When Hf8C5 (R-3m) is calculated with r²SCAN, the N(E) within ~0.4 eV of EF is 0.378 states/eV per atom.